B at the Σ5 (210)[001] symmetric tilt grain boundary in bcc Mo, one solute atom per 0.89 nm² by RPBE (remark: the same calculation in r2SCAN missed its lab check) → segregation energy from interstitial solution in bulk molybdenum to the energetically most favourable site (negative if bound) -3.00 eV
clean Ru(0001) surface, reaction Ru(dmbd)(CO)3 → C9H9O3Ru* + H* (by C-H scission; Ru(dmbd)(CO)3 = tricarbonyl(2,3-dimethylbutadiene)ruthenium), cell footprint 1.01 nm² by rev-vdW-DF2//r²SCAN+rVV10 (remark: r2SCAN+rVV10 missed its lab check on barriers) → activation barrier from the adsorbed state 0.31 eV, transition-state energy relative to the separated reactants -3.18 eV
Si₂H₆(ads) on bare cubic-phase TaN(100), distorted, molecular adsorbate, areal density 0.65 nm⁻² by r²SCAN+rVV10 (remark: distant slab atoms move, so it may depend on the cell's size; the thin slab distorts; the surface is metastable, as it has a lower form; at best metastable, as a reacted form is lower in r2SCAN+rVV10) → length of the shortest adsorbate-to-surface H-Ta bond 1.96 Å, length of the shortest adsorbate-to-surface Si-N bond 1.75 Å, largest Si-H bond length change, adsorbed minus free molecule 0.225 Å, largest Δd(Si-Si) on adsorption 0.013 Å
a-In–Ga–Zn–O with cation ratio In:Ga:Zn = 4:2:3, Ga atom (bonded to 4 O; 3.20 Å from the defect) at interstitial H (charge -1; as H on metal; nearest metals Zn at 1.7 Å, In at 2.0 Å, Zn at 2.4 Å, Ga at 3.2 Å and In at 3.2 Å) by LAK on r²SCAN geometries (remark: such values missed their lab check; a learned potential made the glass; usually not the lowest form at this charge) → nuclear quadrupole coupling constant C_Q of ⁷¹Ga 16.5 MHz
MnP-type NiSi [Pnma], N on Si's site by DFT (r2SCAN) (remark: not checked against measurements) → algebraically smallest eigenvalue of P_ij, the elastic dipole tensor (positive if the crystal expands) -7.8 eV, P_2, elastic dipole tensor eigenvalue with P_1 ≤ P_2 ≤ P_3 (positive for expansion) -6.3 eV, highest principal component of the elastic dipole tensor, P_max (positive for expansion of the host) -0.3 eV
Cl/Si(100)-(2×1) (1 ML, one Cl per dimer atom), C atom (in CH3; bonded to 3 H, and to Si of the surface) of reacted GaMe3 (split into C2H6ClGa (with Cl from the slab, with no bond to the surface) and CH3 (on Si)), adsorbed at an areal density of 0.85/nm² by HSE06 ΔSCF on r²SCAN+rVV10 geometries (remark: its lab check passed, but had no case like this; other products may be lower) → C 1s core ionization energy (relative to the vacuum level of the surface with no adsorbate, calibrated using one experimental peak) 289.38 eV
Mg-substituted rutile TiO₂ (8-f.u. supercell, 1 Mg_Ti, 1 oxygen vacancy), lowest-energy configuration found, (110) film epitaxially strained to MoO₂, space group P1, axes of the ideal rutile cell with a ≤ b by r²SCAN+rVV10 (remark: this method missed its lab check; for one orientation of the dopants; the cell is polar, so this may be a frozen ferroelectric's response; r2SCAN+rVV10 missed a lab check of how strain shifts anatase's soft mode; undoped rutile TiO2 comes out much too soft) → frequency of the soft mode polarized along a 117 1/cm, soft phonon frequency for polarization along b 117 1/cm, frequency of the c-polarised soft phonon 160 1/cm, soft-mode share of the a-axis lattice permittivity 0.20, soft-mode share of the b-axis lattice permittivity 0.14, c-axis soft-mode contribution normalized to the c-axis ionic dielectric constant 0.26
reaction Al(Me-amd)(C2H5)* → Al(C2H5)* + Me-amd* on Al-terminated RuAl(100), Me-amd: N,N'-dimethylacetamidinate by r²SCAN+rVV10//rev-vdW-DF2 (remark: the same calculation in rev-vdW-DF2 missed its lab check) → barrier height from the adsorbed reactant to the transition state 0.78 eV
iPr-dad adsorbed on Si-terminated CoSi2(111), iPr-dad: 1,4-diisopropyl-1,4-diazabutadiene by r²SCAN+rVV10//rev-vdW-DF2 (remark: the same calculation in rev-vdW-DF2 missed its lab check on binding energies) → Gibbs free energy change on adsorption (harmonic) at 200 °C and 10 Pa -1.40 eV, Gibbs free energy change on adsorption (harmonic) at 300 °C and 10 Pa -1.07 eV, Gibbs free energy change on adsorption (harmonic) at 400 °C and 10 Pa -0.74 eV
free-standing (101) slab of tetragonal (P42/nmc) ZrO₂ with 8 cation layers, indices for (a, b, c) = (3.6, 3.6, 5.2) Å, 4 H₂O(ads) per 45 Å² on each side by r²SCAN+rVV10 (remark: not checked against measurements) → eff. coordination no., cation layer 1 from the surface, avg. of both faces 6.1, eff. coordination no., cation layer 2 from the surface, avg. of both faces 6.5, eff. coordination no., cation layer 3 from the surface, avg. of both faces 6.6, eff. coordination no., cation layer 4 from the surface, avg. of both faces 6.6
NiAl [Pm-3m], off-center C on Ni's site by RPBE (remark: not checked against measurements) → defect formation energy relative to the lowest-energy C site at the Ni-rich limit where a native defect becomes spontaneous 0.76 eV, defect formation energy relative to the lowest-energy C site at the Al-rich limit where a native defect becomes spontaneous 0.00 eV, ΔE_f relative to the most stable C site (midpoint chemical potentials) 0.14 eV
H-MoSTe/MoSe₂ heterobilayer with AbA CaC stacking (top layer S-Mo-Te from the bottom up), stacking written from the bottom layer up, anion sites capitalized, lattice mismatch fully accommodated by strain by rev-vdW-DF2 (remark: not checked against measurements; sensitive to the choice of valence shells) → total energy minus that of the AbA BcB stacking sequence 9.45 meV per unit cell, perpendicular distance between facing atomic planes of neighbouring layers 3.050 Å